Computed values

formula, symmetry, system, method, result
SrY2Cl8, P4/mmm, -, DD-r²SCANH, calculated minimum vertical band gap 6.010 eV
orthorhombic SrAu2ZnSn, F222, ordered variant in F222, PET-OMat-S (machine-learned potential), compression modulus 56 GPa